r2SCAN+rVV10//rev-vdW-DF2 gives the reaction SiBrCl2* → SiBrCl* + Cl* on Sc/Si-terminated ScSi(010) (axes c < a < b) (remark: not checked against measurements) a ΔE of reaction with adsorbates at infinite separation of -1.27 eV.
r2SCAN+rVV10 predicts that a surface Pd atom (bonded to 9 Pd, and to 2 Si of the adsorbate; 0.1 Å above the adsorbate-free surface's top heavy atom) beside reacted Si2H6 (split into 2 × SiH (on Pd) and 4 × H (on Pd)) on bare Pd(111) (coverage 0.95 per nm²) (remark: other products may be lower) has a Pd-Pd bond length (min) of 2.73 angstrom, a largest bonded Pd–Pd distance of 2.86 angstrom, a shortest Pd–Si_ads bond distance of 2.28 angstrom and a length of the longest palladium–silicon bond to the adsorbed species of 2.29 angstrom.
HSE06 on r2SCAN+rVV10 geometries gives layered hexagonal phase of GaN containing calcium at 8.33% and titanium at 8.33% of the cation sites, constrained to stay flat (wz (0001) in-plane lattice, ε_∥ = -2%, 1 SQS, Ga40Ca4Ti4N48) (remark: not checked against measurements) a valence-band maximum (VBM) position vs. that of the WZ film, with energies lined up at the anions of 0.05 eV and a conduction-band minimum (CBM) position vs. that of the WZ film, with energies lined up at the anions of 0.01 eV.
HSE06 on r2SCAN geometries gives an O atom (bonded to 1 In and 2 Zn at 1.94 to 2.14 Å) in amorphous In-Zn-O with In:Zn = 1:5 (non-defective cell, melt-quench realization 5) (remark: such values missed their lab check; a learned potential made the glass) a C_Q(¹⁷O) of 4.05 MHz.
rev-vdW-DF2 predicts that a single Sn adatom on 1L-WS2 (remark: the same calculation in r2SCAN+rVV10 missed its lab check on metal adatoms) has an adsorption energy referenced to the isolated gas-phase atom (negative if bound) of -1.035 eV.
r2SCAN+rVV10 gives one H2 molecule in MgAl2O4 in the amorphous state (guest stationary in the most stable position of one cell, its centre 2.45 Å from the nearest atom of the empty glass, nearest guest–host pair H–O at 2.28 Å) (remark: a learned potential made the glass) a maximum guest harmonic frequency in the frozen-host approximation of 4270 cm⁻¹, a harmonic wavenumber ν̃ of the 2nd highest guest mode in a rigid glass matrix of 640 cm⁻¹, a guest harm. vib. freq. (3rd highest, glass fixed) of 550 cm⁻¹, a 4th highest harmonic frequency of the guest (host atoms fixed) of 500 cm⁻¹, a 5th highest harmonic frequency of the guest (host atoms fixed) of 400 cm⁻¹ and a 6th highest harmonic frequency of the guest (host atoms fixed) of 290 cm⁻¹.
optB86b-vdW on r2SCAN geometries gives Ge in solid solution in NbSi2 (space group P6222, no. 180) (chemical potentials bounded by the elemental phases or spontaneous vacancy formation, competing compounds not considered) (remark: the same calculation in r2SCAN missed its lab check) a Q (V_Si mechanism, equilibrium, Nb-rich, from the most stable site) of 2.28 eV and an activation energy for Si-vacancy-mediated diffusion at equilibrium under Si-rich conditions, referenced to the most stable site of 3.08 eV.
RPBE//rev-vdW-DF2 gives *CHC(O)CHC(O)O → *CC(O)CHC(O)O + *H over Rh(100) an activation energy (E_a) relative to the adsorbed reactant state of 0.69 eV.
ωB97M-V//ωB97X-D3(BJ) predicts that the product complex of the gas-phase ligand exchange SnCl2 + Al(N(CH3)2)3 → Sn(N(CH3)2)Cl + Al(N(CH3)2)2Cl (singlet) (remark: not checked against measurements) has a H − H(separated reactants) at 298 K of -222.6 kJ mol⁻¹.
binary-encounter-Bethe (BEB) theory on G0W0 levels//ωB97X-D3(BJ) gives gaseous CaBr2 (name: calcium dibromide) (remark: not checked against measurements) an electron energy E_max at peak ionization cross section of 54 eV.
r2SCAN-D4/SMD//B3LYP-D4 predicts that the aqueous cleavage of the Hf-O bond of Hf(OH)3-OHf(OH)3 (a cluster model of HfO2) by acid hydrolysis with H3O⁺ (4 further explicit waters, etchant at 1 mol/L, hydrolysis) (remark: this method missed its lab check; the change with temperature is unreliable; the metal has fewer neighbors than in many solids, so may react far more easily than its film; the metal may hold too few waters; ωB97M-V's barriers on metals are below measured ones; forms with a further bridge, which can be much lower, were left out) has a log10 of the Eyring rate constant per bond (s⁻¹) at 80 °C and 1 M etchant of 4.9 and a log10 of the Eyring rate constant per bond (s⁻¹) at 160 °C and 1 M etchant of 6.3.
RPBE//rev-vdW-DF2 predicts that the reaction Ru(dmbd)(CO)3* → Ru(CH3C(CH2)C(CH2)CH2)(CO)3* + H* on Ru(10-15) precovered with 5.9 CO per nm² (1.69 nm² cell, dmbd: 2,3-dimethylbutadiene) has an activation energy (E_a) relative to the adsorbed reactant state of 0.45 eV.